When the Ge_Ga defect near the Al2O3/In0.5Ga0.5As(001) interface with cation termination (3.6 Å into the In0.5Ga0.5As from interface 1, the upper cation-terminated (001) face of In0.5Ga0.5As against Al2O3) is calculated with TASK (remark: one site in one model; one charge is only metastable; the same calculation in HSE06 missed its lab check), the +1/0 CTL relative to the In0.5Ga0.5As VBM is 1.24 eV.